Computed values

Crystal & Space group & System & Theory & Remark & Result \\
\hline
α-cristobalite SiO2(101) with 4.9 single silanols per nm², then modified (added HCl: 0.6 per nm²) & - & recoil ejection of Cl from the surface, T = 0 K, cell area A = 1.63 nm², E$_{recoil}$ = 6.793 eV, outward and ⊥ surface, Cl bound to 1 surface Si, height −1.59 Å relative to the topmost atom, single trajectory & r2SCAN molecular dynamics & - & kinetic energy of the chlorine atom's motion normal to the surface at 101.79 fs into the trajectory 0.90 eV \\
clean Cu(111) & - & MoCl5 adsorbed on a full inhibitor layer of ethanol (bound by EtOH → C2H5O* + ½ H2; 4.7 per nm²), less one molecule per cell,, 1.48 nm² surface unit cell & transition-state theory on optB88-vdW//r2SCAN+rVV10 & not checked against measurements; the inhibitors move aside, over an unknown barrier; with estimated vibrations & k$_{B}$ T² d ln k$_{des}$/dT for molecular desorption at 400 °C 2.75 eV; log10[k$_{des}$,mol (s⁻¹)] at 250 °C -8.8; log10[k$_{des}$,mol (s⁻¹)] at 400 °C -2.9; log10[k$_{des}$,mol (s⁻¹)] at 550 °C 0.9 \\
clean Ru(0001) & - & reaction AlMe2(OiPr) → AlMe(OiPr)* + Me* (AlMe2(OiPr) = isopropoxodimethylaluminium) at a full inhibitor layer of acetylacetone (enol) (bound by Hacac → C5H7O2* + ½ H2; 2.5 per nm²), less one molecule per cell,, in-plane cell area 1.57 nm², pressure of the gas 10 Pa & transition-state theory on optB88-vdW//r2SCAN+rVV10 & not checked against measurements; other bonds change too; with estimated vibrations & log10 of the net rate per site in s⁻¹ at 150 °C, for this reaction in the absence of competing ones 4.4; log10 of the net rate per site in s⁻¹ at 250 °C, for this reaction in the absence of competing ones 4.3; log10 of the net rate per site in s⁻¹ at 350 °C, for this reaction in the absence of competing ones 4.3 \\
fluorite-type cobalt disilicide & No. 225 & diffusion of Co-site Cu via Co vacancies, path: the lowest for long-range travel & RPBE & not checked against measurements & migration energy 2.22 eV \\